Calculated properties

HSE06-D3(BJ)//r2SCAN+rVV10 predicts that the etch step (*O)3SiH + H2O(g) → (*O)2SiH(OH) + *OH (H2O breaking the Si-O back bond) on α-cristobalite SiO2(101) with 4.9 Si-H per nm² (1.63 nm² cell) (remark: not checked against measurements) has an adsorption energy before reaction (negative if bound) of -0.22 eV, a reaction energy (from the separated reactants to the product) of 0.54 eV and a reaction energy (from the separated reactants to the product, at the best site found) of 0.03 eV.